orthorhombic Sc₂InN₃ (space group Cmcm), Sn_In, 12.5% Sn-doped by r²SCAN => lattice parameter along the a axis 4.561 Å, b-axis length 13.61 Å, lattice parameter c 4.551 Å, ⟨dNN⟩ (dopant site, 6-fold coordination) 2.229 Å, volumetric strain based on volume per atom -0.313 %
SrAg2GeS4 (space group I222), Na substituting for Ag, 1 in 8 by HSE => lattice parameter along the a axis 6.858 Å, b-axis length 6.994 Å, lattice parameter c 7.668 Å, ⟨dNN⟩ (dopant site, 5-fold coordination) 2.869 Å, volumetric strain based on volume per atom 0.532 %